Simulation summary

r2SCAN meta-GGA gives hexagonal Mg4RuIrSi2 [P-6m2] a mean interband ε″ (800–2500 nm) of 10.
r²SCAN+rVV10 gives monoclinic La4PdPtI2 [P2/m] a mean interband ε″ (800–2500 nm) of 21.
r2SCAN meta-GGA gives orthorhombic Ba2MoN3 [Cmce] a mean interband ε″ (800–2500 nm) of 8.3.
r2SCAN meta-GGA gives orthorhombic Ba4Nb14O23 [Cmmm] a mean interband ε″ (800–2500 nm) of 11.
r2SCAN meta-GGA gives YRhInAl4 [P4/mmm] a mean interband ε″ (800–2500 nm) of 20.
r2SCAN meta-GGA predicts that monoclinic Ti4Ta2Si3C3 [C2/c] has a mean interband ε″ (800–2500 nm) of 24.
r2SCAN meta-GGA predicts that TiCu5Zn2 [I4/mmm] has a mean interband ε″ (800–2500 nm) of 38.
r2SCAN meta-GGA gives tetragonal YPd4In3 [P4/mmm] a mean interband ε″ (800–2500 nm) of 17.
r2SCAN meta-GGA gives tetragonal SrAu4Al4 [I4/m] a mean interband ε″ (800–2500 nm) of 24.
r2SCAN meta-GGA predicts that tetragonal Sc3TiRu4 [P4/mmm] has a mean interband ε″ (800–2500 nm) of 12.
r2SCAN meta-GGA predicts that orthorhombic YIrSb [Pnma] has a mean interband ε″ (800–2500 nm) of 21.
r2SCAN meta-GGA predicts that rhombohedral Sc4NiRh2Ag [R-3m] has a mean interband ε″ (800–2500 nm) of 27.
r2SCAN meta-GGA gives orthorhombic Y3Ag4Ge2Si2 [Immm] a mean interband ε″ (800–2500 nm) of 18.
r2SCAN meta-GGA predicts that orthorhombic Sc2Zn3Al3 [Pmmm] has a mean interband ε″ (800–2500 nm) of 28.
r2SCAN meta-GGA gives tetragonal Ba2PdCu3Sb4 [P-4m2] a mean interband ε″ (800–2500 nm) of 27.
r2SCAN meta-GGA predicts that Sc5Ir2Ga5 [Immm] has a mean interband ε″ (800–2500 nm) of 29.
r2SCAN meta-GGA predicts that rhombohedral BaCa2Mg9 [R-3m] has a mean interband ε″ (800–2500 nm) of 44.
r2SCAN meta-GGA gives tetragonal La2ScRh4As3 [P-4m2] a mean interband ε″ (800–2500 nm) of 25.
r2SCAN meta-GGA predicts that tetragonal BaPd2As2 [P4/mmm] has a mean interband ε″ (800–2500 nm) of 15.
r2SCAN meta-GGA gives V8W3Al [R3m] a mean interband ε″ (800–2500 nm) of 51.
r2SCAN meta-GGA gives Sr2RhPtN [P4/mmm] a mean interband ε″ (800–2500 nm) of 22.
r2SCAN meta-GGA predicts that orthorhombic IrCuB [Fdd2] has a mean interband ε″ (800–2500 nm) of 36.
r2SCAN meta-GGA gives tetragonal MgTi2W [P4/mmm] a mean interband ε″ (800–2500 nm) of 33.
r2SCAN meta-GGA gives monoclinic La3Ru2Al3 [C2/m] a mean interband ε″ (800–2500 nm) of 38.